First-principles data

crystal  symmetry  lab value  theory  remark  result
indium phosphate  I4_1/amd  InPO4 (orthorhombic, Cmcm): band gap 4.5 eV  HSE06  -  computed Eg^dir 5.25 eV; computed band gap in the presence of spin-orbit coupling 5.24 eV
ZnHPTeO6  P21  -  HSE06  -  computed Eg^dir 4.91 eV
ordered Rb0.5K0.5GaO2  I-4  -  HSE06  -  computed Eg^dir 4.84 eV; computed band gap in the presence of spin-orbit coupling 4.81 eV; ρ_calc 4.29 g cm⁻³; E_hull (compound itself excluded from the hull) 6 meV/atom
Mg3ZnBeTe5  P2_1  -  HSE06  -  computed Eg^dir 3.25 eV
Y2ZnSe4 spinel  -  -  HSE06  -  computed Eg^dir 1.06 eV; computed band gap in the presence of spin-orbit coupling 0.91 eV
SiBCP  Pmn2_1  -  r2SCAN+rVV10  -  computed Eg^dir 0.94 eV
La2Po3  R-3m  -  HSE06  -  computed Eg^dir 2.06 eV; computed band gap in the presence of spin-orbit coupling 0.97 eV
Nd8O9Se3  C2/m  -  HSE06  4f levels left out  computed Eg^dir 3.80 eV
Sn2Ge9Si4  C2221  -  HSE06  -  computed Eg^dir 1.15 eV; computed band gap in the presence of spin-orbit coupling 1.11 eV
CeTh3O8  C2/m  -  HSE06  -  computed Eg^dir 3.55 eV
cesium nitrate  R-3c  -  r2SCAN+rVV10  -  computed Eg^dir 3.64 eV
BaCa2O3  P-3m1  -  HSE06  -  computed Eg^dir 4.07 eV; computed band gap in the presence of spin-orbit coupling 3.85 eV